First-principles data

## HfCuBi in No. 139
r2SCAN+rVV10 results
reflectivity at 450 nm: 55 %
reflectivity at 550 nm: 53 %
reflectivity at 633 nm: 59 %
reflectivity at 650 nm: 59 %